| formula | symmetry | system | theory | remark | common logarithm of the equilibrium pair formation constant at 100 °C (pairs over the product of unbound solutes, each normalised per host atom, at infinite dilution) | common logarithm of the equilibrium pair formation constant at 400 °C (pairs over the product of unbound solutes, each normalised per host atom, at infinite dilution) |
|---|---|---|---|---|---|---|
| copper dialuminide | I4/mcm, No. 140 | interstitial H paired with interstitial N, structure: θ phase, supercell size: 96 sites | DFT (r2SCAN) | not checked against measurements; only an order of magnitude, with no vibrational entropy | 2.6 | 1.9 |
| aluminum | Fm-3m, No. 225 | substitutional-interstitial Ru-H pair (Ru on the Al site), 108-atom host supercell | PBEsol on rescaled r2SCAN geometries | not checked against measurements; takes r2SCAN's k-mesh correction, which is too large for this functional; only an order of magnitude, with no vibrational entropy | 1.9 | 1.6 |
| copper | Fm-3m, No. 225 | Al_Cu–F_Cu defect pair, 108-atom host supercell | DFT (r2SCAN) | not checked against measurements; only an order of magnitude, with no vibrational entropy | 5.8 | 3.1 |
| molybdenum | Im-3m, No. 229 | substitutional-interstitial Ti-H pair (Ti on the Mo site), 108-atom host supercell | PBEsol on rescaled r2SCAN geometries | not checked against measurements; only an order of magnitude, with no vibrational entropy | 3.6 | 2.3 |